Within DFT-r2SCAN, Au6ZnIn (Fmmm) is found to have an ε1 at 633 nm of -16 and an imaginary part of the dielectric function at 633 nm of 7.3. the strontium indium germanide Sr2In3Ge2 (#12) was studied in DFT-r2SCAN, where its imaginary part of the interband dielectric function at 0.5 eV equals 81, its imaginary part of the interband dielectric function at 0.75 eV equals 53, its imaginary part of the interband dielectric function at 1 eV equals 38, its imaginary part of the interband dielectric function at 1.25 eV equals 33, its imaginary part of the interband dielectric function at 1.5 eV equals 29 and its imaginary part of the interband dielectric function at 2 eV equals 21. Cs4PdP2Se8 (#14) was studied in r²SCAN+rVV10, where its number of 5p electrons per cesium atom in filled states equals 6.0, its mean energy of the filled cesium 5p states measured from the valence band edge equals -8.02 eV, its number of 4d electrons per palladium atom in filled states equals 9.0, its mean energy of the filled palladium 4d states measured from the valence band edge equals -2.35 eV, its number of 3p electrons per phosphorus atom in filled states equals 2.9 and its number of 4p electrons per selenium atom in filled states equals 4.6. Within r²SCAN+rVV10, CCl4-III is found to have a pressure coefficient of the band gap dE_g/dP of -157 meV/GPa, a calculated ∂Eg/∂(ln V) of 1.32 eV, a calculated direct-gap volume deformation potential aV of 1.05 eV and an inverse volume compressibility of 8.4 GPa. LaPdAs (P-6m2) was studied in DFT-r2SCAN, where its La 5d contribution to N(EF) in states per eV per La atom equals 0.45, its La 4f contribution to N(EF) in states per eV per La atom equals 0.045, its Pd 4d contribution to N(EF) in states per eV per Pd atom equals 0.043, its As 4s contribution to N(EF) in states per eV per As atom equals 0.004 and its As 4p contribution to N(EF) in states per eV per As atom equals 0.084. Within DFT-r2SCAN, intermetallic Ir5Pd (#65) is found to have an ε1 at 633 nm of -30 and an imaginary part of the dielectric function at 633 nm of 38. Pb2Mn3(HPO4)2(PO4)2 (#14) was studied in r²SCAN+U, where its bulk modulus B0 equals 60 GPa. Within DFT-r2SCAN, intermetallic TiCo3Al2 (#65) is found to have a Ti 3d contribution to N(EF) in states per eV per Ti atom of 0.32, a Co 3d contribution to N(EF) in states per eV per Co atom of 0.26 and an Al 3p contribution to N(EF) in states per eV per Al atom of 0.14.